harmonic transition-state theory on optB88-vdW//rev-vdW-DF2 gives the reaction Ru(EtCp)(dmpd)* + O* → Ru(cyclo[C(CHCH3)CHCHCHCH])(dmpd)* + OH* on Ru(0001) precovered with 5.0 O per nm² (1.59 nm² cell, dmpd: 2,4-dimethylpentadienyl) (remark: the same calculation in rev-vdW-DF2 missed its lab check on clean surfaces' barriers; no saddle, and the path may rise further; may be too fast, as any rise to the separated fragments isn't counted) a log10(k_f/s⁻¹) at 200 °C, per site at unit coverages of -2.0, a log10(k_f/s⁻¹) at 300 °C, per site at unit coverages of 0.5 and a log10(k_f/s⁻¹) at 400 °C, per site at unit coverages of 2.2.

harmonic transition-state theory on RPBE//rev-vdW-DF2 predicts that the reaction CH3C* → CH3* + C* on Rh(211) has a log10 k_fwd (s⁻¹) at 200 °C of -2.0, a log10 k_fwd (s⁻¹) at 300 °C of 0.7, a log10 k_fwd (s⁻¹) at 400 °C of 2.6 and a log10 of the reverse rate constant in s⁻¹ at 300 °C, per site at unit coverages of 1.9.

harmonic transition-state theory on optB88-vdW//rev-vdW-DF2 predicts that the surface reaction MoO2Cl2* + SiCl3* ⟶ MoO2Cl* + SiCl4* on the Si-terminated Mo3Si(110) slab (remark: the same calculation in rev-vdW-DF2 missed its lab check on barriers) has a log10(k_f/s⁻¹) at 200 °C, per site at unit coverages of -1.9, a log10(k_f/s⁻¹) at 300 °C, per site at unit coverages of 0.7, a log10(k_f/s⁻¹) at 400 °C, per site at unit coverages of 2.5 and a log10 of the reverse rate constant in s⁻¹ at 300 °C, per site at unit coverages of 8.7.

harmonic transition-state theory on rev-vdW-DF2 gives cleavage of chlorine from surface-bound SiCl3I, with SiCl2I and Cl both staying adsorbed, on tetragonal MoSi2(112) terminated by silicon (remark: this method missed its lab check on barriers) a log10 k_fwd (s⁻¹) at 200 °C of 7.1, a log10 k_fwd (s⁻¹) at 300 °C of 8.2, a log10 k_fwd (s⁻¹) at 400 °C of 8.9, a log10 of the reverse rate constant in s⁻¹ at 300 °C, per site at unit coverages of -5.2 and a base-10 logarithm of the reactive sticking coefficient at 300 °C of -4.4.

harmonic transition-state theory on optB88-vdW//rev-vdW-DF2 predicts that the reaction Mo(C6H6)2* → Mo(cyclo[CCHCHCHCHCH])(C6H6)* + H* on Mo(110) precovered with 4.6 H per nm² (in-plane cell area 1.75 nm²) (remark: the same calculation in rev-vdW-DF2 missed its lab check on clean surfaces' barriers; may be too fast, as any rise to the separated fragments isn't counted) has a log10 k_fwd (s⁻¹) at 200 °C of 5.6, a log10 k_fwd (s⁻¹) at 300 °C of 6.9 and a log10 k_fwd (s⁻¹) at 400 °C of 7.8.

harmonic transition-state theory on r2SCAN+rVV10//rev-vdW-DF2 gives the reaction CH3CCH* → CH3CC* + H* on Mo/N-terminated β-Mo2N(001) (remark: the same calculation in rev-vdW-DF2 missed its lab check on barriers) a log10 k_fwd (s⁻¹) at 200 °C of 9.5, a log10 k_fwd (s⁻¹) at 300 °C of 10.3, a log10 k_fwd (s⁻¹) at 400 °C of 10.8, a log10 of the reverse rate constant in s⁻¹ at 300 °C, per site at unit coverages of 8.3 and a base-10 logarithm of the reactive sticking coefficient at 300 °C of 0.0.

harmonic transition-state theory on r2SCAN+rVV10//rev-vdW-DF2 predicts that the dissociation of adsorbed CF3 into adsorbed CF2 and F on Cu(111) (remark: the same calculation in rev-vdW-DF2 missed its lab check on barriers) has a log10 k_fwd (s⁻¹) at 200 °C of 9.4, a log10 k_fwd (s⁻¹) at 300 °C of 10.0, a log10 k_fwd (s⁻¹) at 400 °C of 10.5 and a log10 of the reverse rate constant in s⁻¹ at 300 °C, per site at unit coverages of 9.9.

harmonic transition-state theory on RPBE//rev-vdW-DF2 gives the rearrangement of adsorbed Ta(NH)Cl2 to adsorbed Ta(HCl)NCl on the N-terminated (10-11) surface of ε-TaN (remark: only an estimate, as no saddle converged; further bonds break past the saddle) a log10 k_fwd (s⁻¹) at 200 °C of -10.7, a log10 k_fwd (s⁻¹) at 300 °C of -6.3, a log10 k_fwd (s⁻¹) at 400 °C of -3.2 and a decadic logarithm of the backward rate coefficient in s⁻¹ at 300 °C of 13.1.

harmonic transition-state theory on rev-vdW-DF2 predicts that SiClI* → SiCl* + I* on the Si-terminated TaSi2(10-12) surface (remark: this method missed its lab check on barriers) has a log10 k_fwd (s⁻¹) at 200 °C of 12.3, a log10 k_fwd (s⁻¹) at 300 °C of 12.4 and a log10 k_fwd (s⁻¹) at 400 °C of 12.4.

harmonic transition-state theory on r2SCAN+rVV10//rev-vdW-DF2 predicts that the reaction Ta(CH3NCH2)* → Ta* + CH3NCH2* on Al-terminated Al3Ta(110) (remark: the same calculation in rev-vdW-DF2 missed its lab check on barriers) has a log10 k_fwd (s⁻¹) at 200 °C of -5.2, a log10 k_fwd (s⁻¹) at 300 °C of -1.8, a log10 k_fwd (s⁻¹) at 400 °C of 0.5 and a log10 of the reverse rate constant in s⁻¹ at 300 °C, per site at unit coverages of 9.4.

harmonic transition-state theory on RPBE//rev-vdW-DF2 gives the reaction Co(Me-amd)2* → Co(CH3NC(CH2)NCH3)(Me-amd)* + H* on Si-terminated CoSi2(111) (Me-amd: N,N'-dimethylacetamidinate) a log10 k_fwd (s⁻¹) at 200 °C of 2.9, a log10 k_fwd (s⁻¹) at 300 °C of 4.6, a log10 k_fwd (s⁻¹) at 400 °C of 5.7, a log10 of the reverse rate constant in s⁻¹ at 300 °C, per site at unit coverages of 5.6 and a base-10 logarithm of the reactive sticking coefficient at 300 °C of -4.0.

harmonic transition-state theory on r2SCAN+rVV10//rev-vdW-DF2 predicts that SiH3Br_ads → SiH2Br_ads + H_ads on silicon-terminated TiSi2(111) with the C54 structure (remark: the same calculation in rev-vdW-DF2 missed its lab check on barriers; a pose with a barely broken bond is lower; the saddle is mainly another motion than the bond's breaking) has a log10 k_fwd (s⁻¹) at 200 °C of 10.8, a log10 k_fwd (s⁻¹) at 300 °C of 10.8 and a log10 k_fwd (s⁻¹) at 400 °C of 10.8.

harmonic transition-state theory on optB88-vdW//rev-vdW-DF2 gives the cyclo[CH2CH2CH2CH2CH2](a) → cyclo[CH2CH2CH2CH2CH](a) + H(a) step on an Al3Ti(110) slab with Al termination (remark: the same calculation in rev-vdW-DF2 missed its lab check on barriers) a log10 k_fwd (s⁻¹) at 200 °C of -3.0, a log10 k_fwd (s⁻¹) at 300 °C of -0.4, a log10 k_fwd (s⁻¹) at 400 °C of 1.4, a log10 of the reverse rate constant in s⁻¹ at 300 °C, per site at unit coverages of 4.3 and a base-10 logarithm of the reactive sticking coefficient at 300 °C of -12.2.

harmonic transition-state theory on RPBE//rev-vdW-DF2 gives SiHI2(ads) → SiI2(ads) + H(ads) on Si-terminated IrSi(011) (axes b < a < c) a log10 k_fwd (s⁻¹) at 200 °C of 8.3, a log10 k_fwd (s⁻¹) at 300 °C of 9.1, a log10 k_fwd (s⁻¹) at 400 °C of 9.8 and a log10 of the reverse rate constant in s⁻¹ at 300 °C, per site at unit coverages of 6.4.

harmonic transition-state theory on rev-vdW-DF2 predicts that the reaction Ir(EtCp)* + H* → Ir* + EtCpH* on Ir(211) (EtCpH: 1-ethylcyclopentadiene) (remark: this method missed its lab check on barriers; the saddle is only one stage's, and another may be higher; DFT didn't follow the whole path) has a log10(k_f/s⁻¹) at 200 °C, per site at unit coverages of -2.1, a log10(k_f/s⁻¹) at 300 °C, per site at unit coverages of 0.6, a log10(k_f/s⁻¹) at 400 °C, per site at unit coverages of 2.6 and a log10 of the reverse rate constant in s⁻¹ at 300 °C, per site at unit coverages of 4.9.

harmonic transition-state theory on rev-vdW-DF2 gives the reaction TiCl3* → TiCl2* + Cl* on Al-terminated γ-TiAl(110) (remark: this method missed its lab check on barriers) a log10 k_fwd (s⁻¹) at 200 °C of 8.6, a log10 k_fwd (s⁻¹) at 300 °C of 9.3, a log10 k_fwd (s⁻¹) at 400 °C of 9.8 and a log10 of the reverse rate constant in s⁻¹ at 300 °C, per site at unit coverages of 11.8.

harmonic transition-state theory on r2SCAN+rVV10//rev-vdW-DF2 gives the reaction cyclo[CH(SiH2)CHCHCHCH]* → (Cp)* + SiH2* on Ni/Si-terminated NiSi(111) (remark: the same calculation in rev-vdW-DF2 missed its lab check on barriers; further bonds break past the saddle) a log10 k_fwd (s⁻¹) at 200 °C of 8.9, a log10 k_fwd (s⁻¹) at 300 °C of 9.7, a log10 k_fwd (s⁻¹) at 400 °C of 10.2 and a log10 of the reverse rate constant in s⁻¹ at 300 °C, per site at unit coverages of 5.8.

harmonic transition-state theory on optB88-vdW//rev-vdW-DF2 predicts that the reaction CH3CHC(O)CHCHCHCH* → CH2CHC(O)CHCHCHCH* + H* on Ni(111) (remark: the same calculation in rev-vdW-DF2 missed its lab check on barriers; close to its periodic image, so may depend on the cell's size) has a log10 k_fwd (s⁻¹) at 200 °C of 7.3, a log10 k_fwd (s⁻¹) at 300 °C of 8.3, a log10 k_fwd (s⁻¹) at 400 °C of 8.9 and a log10 of the reverse rate constant in s⁻¹ at 300 °C, per site at unit coverages of 6.1.

harmonic transition-state theory on optB88-vdW//rev-vdW-DF2 gives Al(C2H5)3Cl* dissociation into Al(C2H5)2Cl* and C2H5* on the Al-terminated θ-CuAl2(001) surface (remark: the same calculation in rev-vdW-DF2 missed its lab check on barriers) a log10 k_fwd (s⁻¹) at 200 °C of 8.3, a log10 k_fwd (s⁻¹) at 300 °C of 9.0, a log10 k_fwd (s⁻¹) at 400 °C of 9.5 and a log10 of the reverse rate constant in s⁻¹ at 300 °C, per site at unit coverages of 4.3.

harmonic transition-state theory on RPBE//rev-vdW-DF2 gives the chlorination of AlI3* to AlClI3* by adsorbed scandocene chloride leaving Cp2Sc* on the Al/Sc-terminated (111) face of Al3Sc (remark: further bonds break past the saddle) a log10(k_f/s⁻¹) at 200 °C, per site at unit coverages of 1.8, a log10(k_f/s⁻¹) at 300 °C, per site at unit coverages of 3.7, a log10(k_f/s⁻¹) at 400 °C, per site at unit coverages of 5.0 and a log10 of the reverse rate constant in s⁻¹ at 300 °C, per site at unit coverages of 12.9.

harmonic transition-state theory on r2SCAN+rVV10//rev-vdW-DF2 predicts that the dissociation of adsorbed CH3CH2OH into adsorbed CH3CHOH and H on W(110) (remark: the same calculation in rev-vdW-DF2 missed its lab check on barriers) has a log10 k_fwd (s⁻¹) at 200 °C of 6.6, a log10 k_fwd (s⁻¹) at 300 °C of 7.6, a log10 k_fwd (s⁻¹) at 400 °C of 8.3, a log10 of the reverse rate constant in s⁻¹ at 300 °C, per site at unit coverages of 1.3 and a base-10 logarithm of the reactive sticking coefficient at 300 °C of -0.1.

harmonic transition-state theory on rev-vdW-DF2 gives SiH2CH3(ads) → CH3(ads) + SiH2(ads) on Mo5Si3(110) with Si termination (remark: this method missed its lab check on barriers) a log10 k_fwd (s⁻¹) at 200 °C of -6.0, a log10 k_fwd (s⁻¹) at 300 °C of -2.8, a log10 k_fwd (s⁻¹) at 400 °C of -0.5 and a log10 of the reverse rate constant in s⁻¹ at 300 °C, per site at unit coverages of 1.4.

harmonic transition-state theory on optB88-vdW//rev-vdW-DF2 predicts that the surface dissociation step CH3N(C)CHCH* + * → CH3N(C)CHC* + H* on Al/Co-terminated CoAl(110) (remark: the same calculation in rev-vdW-DF2 missed its lab check on barriers; the program warned about an electronic state) has a log10 k_fwd (s⁻¹) at 200 °C of 11.4, a log10 k_fwd (s⁻¹) at 300 °C of 11.7, a log10 k_fwd (s⁻¹) at 400 °C of 12.0 and a log10 of the reverse rate constant in s⁻¹ at 300 °C, per site at unit coverages of 7.5.

harmonic transition-state theory on r2SCAN+rVV10//rev-vdW-DF2 gives the reaction SiF* + H* → HF* + Si* on Si-terminated NbSi2(10-12) (remark: the same calculation in rev-vdW-DF2 missed its lab check on barriers) a log10(k_f/s⁻¹) at 200 °C, per site at unit coverages of -12.6, a log10(k_f/s⁻¹) at 300 °C, per site at unit coverages of -8.1, a log10(k_f/s⁻¹) at 400 °C, per site at unit coverages of -5.0 and a log10 of the reverse rate constant in s⁻¹ at 300 °C, per site at unit coverages of 8.2.